Simulation summary

With RPBE on r²SCAN geometries, we obtain for the recoil ejection of HfF from the surface of HfO2(-111) (monoclinic), bare then modified, O ⟶ 2 F at 1.5 nm⁻² (HfF kicked as a unit along the outward surface normal, shared ligands included, bound by 6 Hf-O and 1 F-Hf bonds, Hf 1.93 Å below the topmost atom, 1.31 nm² supercell, T = 0 K) (remark: not checked against measurements) a rigid separation energy of neutral HfF from the surface (no atoms relaxed) of 18.64 eV.

With HSE06 on r²SCAN geometries, we obtain for the recoil ejection of H from the surface of Si(111), with one H on each top Si atom, then modified (added H: 1.7 per nm²) (kick along the outward normal to the H atom, which has 1 H-Si bond to the surface and is outermost, 1.15 nm² cell at 0 K) (remark: the same calculation in r2SCAN missed its lab check on differences between elements' cohesive energies) a frozen-geometry removal energy E_rem of neutral H of 3.45 eV.